Calculated properties

Ca2Sn3Al (space group P1); optB86b-vdW; density of states within about 0.4 eV of the Fermi level 0.477 states/eV per atom